First-principles data

one He atom on free-standing graphene with a ten-atom hole (two fused rings) whose 8 rim atoms each carry one H was studied in r2SCAN+rVV10, where its ZPE correction (permeation TS minus free-gas reference) equals 0.023 eV.
Within r2SCAN+rVV10, a lone NH3 molecule on substrate-free graphene with a C6 ring vacancy whose 6 perimeter carbon sites are occupied by nitrogen is found to have a ZPE correction (permeation TS minus free-gas reference) of 0.086 eV.
one Ar atom on free-standing graphene with a ten-atom hole (two fused rings) whose 8 rim atoms each carry one H was studied in r2SCAN+rVV10, where its ZPE correction (permeation TS minus free-gas reference) equals 0.016 eV.
one NH3 molecule on free-standing nanoporous monolayer h-BN (one six-atom ring removed, 6 rim atoms each terminated by one H) was studied in r2SCAN+rVV10 (remark: the gas bonds to the opening on its way, and may stay there; the molecule can also react with the sheet), where its ZPE correction (permeation TS minus free-gas reference) equals 0.097 eV.